Calculated properties

InBN2 (P-3m1)
functional: HSE06
remark: doubtful: it includes the strain energy of another functional's geometry
formation energy: 0.6 eV/atom